DFT results

When triclinic TeSeBr (space group P-1) is calculated with r²SCAN+rVV10, the bulk modulus K is 13 GPa. We ran DFT-r2SCAN on the orthorhombic CuIn$_{3}$Se$_{5}$(001) surface (space group C222$_{1}$) and found that its surface energy γ is 0.42 J/m2. We ran r²SCAN+rVV10 on tetragonal Pd$_{4}$Au$_{3}$Ga (space group I4/mmm) and found that its degree of current spin polarization (negative when minority-spin dominated) is 0.00 %, its rms electron velocity at the Fermi level is 7.86 10⁵ m/s, its lowest plasma frequency ω$_{p}$ along any direction is 4.05 eV, its product of bulk resistivity and electron mean free path is 24.3 10⁻¹⁶ Ω m², its resistivity–mean free path product along the most favorable axis is 23.5 10⁻¹⁶ Ω m² and its (ρλ)_max (worst axis) is 24.7 10⁻¹⁶ Ω m². We ran DFT-r2SCAN on monoclinic V$_{8}$InC$_{4}$ (space group C2/m) and found that its intraband plasma energy at the r2SCAN level is 2.26 eV, its 300 K resistivity of 8-nm-wide square nanowires calculated with the r²SCAN functional is 72.5 micro-ohm cm, its phonon-limited resistivity at 77 K from the Ziman formula (r2SCAN) is 8.62 micro-ohm cm, its Drude mean free time of electrons at 300 K from the r2SCAN functional is 10.0 fs, its phonon-limited temperature coefficient of resistivity α (300 K) is 0.416 % per K and its resistivity anisotropy ρ$_{max}$/ρ$_{min}$ (r2SCAN) is 2.25. When rhombohedral Zr$_{3}$N (space group R-3c) is calculated with phonons alone in r²SCAN, at 300 K, the r2SCAN electron mean free path at 300 K, including any spin-orbit correction is 2.6 nm and the phonon-limited electrical resistivity at 300 K is 65.36 micro-ohm cm. We ran G0W0 with spin-orbit coupling on monoclinic Ca$_{5}$ZnO$_{6}$ (space group C2/m) and found that its calculated electronic band gap is 5.79 eV. We ran DFT-r2SCAN on the (01-18) surface of Ti4C3N (space group R-3m) and found that its surface energy γ is 1.66 J/m2. We ran the Bethe-Salpeter equation (on r²SCAN's bands, from G0W0's gap) on α-SrGeO$_{3}$ (gap: G0W0) and found that its calculated optical gap (first bright exciton, based on the G₀W₀ band gap) is 5.86 eV.